cubic RhAl (space group Pm-3m), calcium diffusing by the vacancy mechanism, on Al's site, paired with a vacancy of Al by r²SCAN -> Bader charge of Ca (at the transition state) 1.20 e, magnetic moment of Ca (at the transition state) 0 μB, relaxation volume (at the transition state) 10.7 Å³, shortest Ca-Rh distance (at the transition state) 2.65 Å, shortest Ca-Al distance (at the transition state) 3.00 Å
wurtzite AlN (space group P63mc), complex of interstitial hydrogen and calcium substituting for aluminum, charge 0, atom: Ca with 5 N at 2.19 to 2.94 Å, part of the defect by r²SCAN -> Bader charge of Ca (ground state) 1.42 e
hexagonal MoC (space group P-6m2), calcium diffusing by the vacancy mechanism, on Mo's site, paired with a vacancy of Mo by r²SCAN -> Bader charge of Ca (in the lowest state) 1.25 e, magnetic moment of Ca (in the lowest state) 0 μB, relaxation volume (in the lowest state) 0.9 Å³, shortest Ca-C distance (in the lowest state) 2.44 Å, shortest Ca-Mo distance (in the lowest state) 2.67 Å
tetragonal WSi2 (space group I4/mmm), calcium substituting for tungsten by r²SCAN -> Bader charge of Ca 1.07 e, magnetic moment of Ca 0 μB, relaxation volume 12.3 Å³, shortest Ca-Si distance 2.69 Å, shortest Ca-W distance 3.21 Å